DFT results

rhombohedral NiMnO2 (R-3m) / r2SCAN+U / ΔHf -1.60 eV atom⁻¹
orthorhombic RbYMnTe3 (Cmcm) / HSE06 hybrid DFT / calculated minimum vertical gap between the valence and conduction bands 2.32 eV
Rb3AlO3 (P-1) / r2SCAN meta-GGA / B0 37 GPa
(211) tetragonal Zr2VSi2 surface (P4/mbm) / r2SCAN meta-GGA / workfunction 3.94 eV